Simulation summary

r2SCAN gives LuNd<sub>3</sub> (Pm-3m) (remark: 4f moments left out) a net magnetization of 0.00 μB/atom.
r2SCAN predicts that Ga<sub>2</sub>Mn (P4/mmm) has a net magnetization of 0.00 μB/atom.
r²SCAN+rVV10 predicts that Ba<sub>3</sub>Bi<sub>2</sub>O<sub>6</sub> (I4/mmm) has a net magnetization of 0.00 μB/atom.
rev-vdW-DF2 predicts that W3MoS8 (P-6m2) has a net magnetization of 0.00 μB/atom.